DFT results

CaLaS2 (R-3m) by r2SCAN meta-GGA → N(E) within ~0.2 eV of EF 0.395 states/eV per atom, average electron speed at the Fermi level 5.516 10⁵ m/s, ħω_p (directional average) 3.992 eV, ħω_p,ab 4.250 eV, ħω_p,c 3.417 eV, directionally averaged resistivity–mean free path product 19.05 10⁻¹⁶ Ω m²
tetragonal Mo2Ge (P4/nmm), cell parameters taken from Ti2Ge by DFT (PBEsol) → N(E) within ~0.2 eV of EF 0.803 states/eV per atom
YbHgSn (P63mc) by r2SCAN-L (remark: doubtful) → N(E) within ~0.2 eV of EF 0.141 states/eV per atom
Zr2N (P-31m) by DFT (PBEsol) → N(E) within ~0.2 eV of EF 0.875 states/eV per atom